HSE03 run on SrAl (R-3m), (11-20) surface, 8.9 Å film finished: work function = 3.18 eV
hybrid DFT (HSE06) run on tetragonal BaAuIn3(100) (No. 107), 9.5 Å slab finished: work function = 3.41 eV
DFT-PBEsol run on SrMgLaIn, (110)-oriented film, ≈14 Å thick, In → Hg substitution at the outermost In sites finished: work function = 2.98 eV
DFT (r2SCAN) run on Ti5GaSb2 (I4/mcm), (101) surface, 4.6 Å film finished: work function = 4.03 eV
TM run on tetragonal YRhNiB2C(100) (No. 119), 7.2 Å slab finished: work function = 4.20 eV
DFT (r2SCAN) run on HfZrTa2Se8 (C2/m), sheet, 2 layers finished: work function = 5.00 eV
DFT (r2SCAN) run on tetragonal Cu4As(110) (No. 87), 8.2 Å slab finished: work function = 5.17 eV
DFT (r2SCAN) run on Ti2Au3 (P4/nmm), (100) surface, 8.4 Å film (remark: doubtful) finished: work function = 4.16 eV
DFT-PBEsol run on orthorhombic In2VO5(001) (No. 63), 15.4 Å slab finished: work function = 5.14 eV
rVV10 run on trigonal CoTeS (No. 156), atomically thin sheet, thickness of 4 layers (remark: doubtful) finished: work function = 4.65 eV
DFT (r2SCAN) run on TiV2, (110)-oriented film, with a thickness of about 9 Å finished: work function = 4.72 eV
hybrid DFT (HSE06) run on tetragonal Sc5CoGa4(110) (No. 123), 4.5 Å slab finished: work function = 3.47 eV
DFT-PBEsol run on BaMo3Se3 (P63/m), (10-10) surface, 7.7 Å film finished: work function = 2.62 eV
hybrid DFT (HSE06) run on orthorhombic YHfNi2Al4(010) (No. 38), 4.1 Å slab finished: work function = 4.11 eV
DFT-PBEsol run on tetragonal Co2Ge(001) (No. 129), 17.5 Å slab finished: work function = 4.60 eV
optPBE-vdW run on monoclinic La3In2Ga2(010) (No. 12), 10.4 Å slab finished: work function = 3.26 eV